CuCdZnO3 (P4mm) by r²SCAN+rVV10 -> mean density of states in a window of roughly ±0.4 eV centred on EF 0.276 states/eV per atom, spin polarization around the Fermi energy -4.75 %, highest spin moment of any atom 0.200 μB
titanium monophosphide (TiP) (P63/mmc) by DFT-PBEsol -> net magnetization 0.10 μB/atom
Al2InAs3 (P3m1), (0001) in-plane biaxial strain of -3% by PBEsol0 -> calculated direct band gap 2.148 eV
Ag2Y (I4/mmm), +1.5% shear, axes [110] and [001] by DFT-PBE (remark: without LO-TO splitting) -> highest-frequency Γ mode without LO–TO splitting 164 cm⁻¹
tungsten silicide (WSi2) (Fm-3m) by rSCAN -> mean density of states in a window of roughly ±0.2 eV centred on EF 0.761 states/eV per atom
Al2Ga2InAs5 (Cm), under biaxial strain of +2% in the (001) plane, other dimensions fixed by PET-OMAD-S (machine-learned potential) -> energy relative to the unstrained structure 8.295 meV/atom, average in-plane stress (tensile positive) 2.669 GPa
Ge2SSe, two-dimensional crystal by CHGNet 0.3.0 (machine-learned potential) (remark: doubtful: it relaxed to a cell whose proportions differ from the given one's by over 8%) -> lowest q = 0 optical phonon frequency ν_opt (minus sign if imaginary) 61.24 cm⁻¹
boron monophosphide (BP) (P-6m2), (0001) in-plane biaxial strain of +1% by DFT (r2SCAN) -> electron band mass 0.34 m₀; vs expt.: unstrained BP (zincblende, F-43m): electron mass 0.67 m_e (300 K)
ZnHgTe2 (P-4m2) by PET-OMAD-S (machine-learned potential) -> formation enthalpy -0.26 eV per atom
RuZrSr2O6 (C2/m) by MACE-MPA-0 (machine-learned potential) (remark: without LO-TO splitting) -> highest-frequency Γ mode without LO–TO splitting 715 cm⁻¹
dipotassium trisulfide (K2S3) (Cmc21) by DFT-PBE -> lowest q = 0 optical phonon frequency ν_opt (minus sign if imaginary) 56.86 cm⁻¹
MoZrTi2Si4 (Pm) by MACE-MPA-0 (machine-learned potential) -> bulk modulus K 156 GPa